DFT results

Calculations on ordered Al2CSe0.5S0.5 (I-4) with Boltzmann equation in r²SCAN yield a share of the lattice thermal conductivity that is tunnelling between modes at 300 K by the Boltzmann equation in r2SCAN of 0.29 %, a ratio of the best direction's lattice thermal conductivity to the worst's at 300 K by the Boltzmann equation in r2SCAN of 1.07, a lattice thermal conductivity in its worst direction at 300 K by the Boltzmann equation in r2SCAN of 32.61 W/(m K), a mean width of the phonons, as a share of their frequency, at 300 K by the Boltzmann equation in r2SCAN of 0.35 % and a mean lattice thermal conductivity at 300 K by the Boltzmann equation in r2SCAN of 33.40 W/(m K).
Calculations on baddeleyite-type NbON (P21/c) with Boltzmann equation in r²SCAN yield a share of the lattice thermal conductivity that is tunnelling between modes at 300 K by the Boltzmann equation in r2SCAN of 1.98 %, a ratio of the best direction's lattice thermal conductivity to the worst's at 300 K by the Boltzmann equation in r2SCAN of 1.09, a lattice thermal conductivity in r2SCAN at 300 K in the worst direction of 18.9 W/(m K), a mean width of the phonons, as a share of their frequency, at 300 K by the Boltzmann equation in r2SCAN of 1.02 % and a mean lattice thermal conductivity at 300 K by the Boltzmann equation in r2SCAN of 19.72 W/(m K).